Computed values

## Ti2N [P42/mnm], Ge migration by the vacancy mechanism, on Ti's site, paired with a vacancy of Ti
RPBE on r2SCAN geometries results
remark: not checked against measurements; the host rearranges differently round the pair and the lone vacancy
solute–vacancy binding energy (positive = attractive): 1.24 eV

## IrAl [Pm-3m, No. 221], freestanding 0.85 nm (110) film, 4 ML, T = 300 K, I ∥ [1-10]
RPBE on rescaled r2SCAN geometries results
remark: not checked against measurements
width-normalised ballistic conductance for a chemical potential shift of -0.2 eV: 7.36 G₀/nm
width-normalised ballistic conductance for a chemical potential shift of -0.1 eV: 6.75 G₀/nm
width-normalised ballistic conductance for a chemical potential shift of +0.1 eV: 5.91 G₀/nm
width-normalised ballistic conductance for a chemical potential shift of +0.2 eV: 5.46 G₀/nm

## Si(111) with a full monolayer of Cl, one bound to each top Si atom
PBEsol ΔSCF on r2SCAN+rVV10 geometries results
EB(Si 2p3/2) (interior site ~6 Å deep, E_vac = 0, calibrated to one experimental line): 105.14 eV

## gas-phase reaction MoO2(iPr-amd)2 → MoO2(iPr-amd) + iPr-amd, iPr-amd: N,N'-diisopropylacetamidinato
PBE0-D3(BJ) results
d_min(Mo-N) to the leaving ligand in the reactant: 2.077 Å
r_max(Mo–N), leaving ligand, reactant: 2.326 Å
total Mayer-Wiberg bond order to the leaving ligand: 0.88
net Bader charge on the leaving group in the reactant: -0.46 e
electronic dissociation energy with fragments kept at their geometries in the reactant: 418 kJ/mol